Simulation summary

## ordered Bi2Se2.5S0.5 [C2/m]
r2SCAN+rVV10 results
volume: 29.7 Å³/atom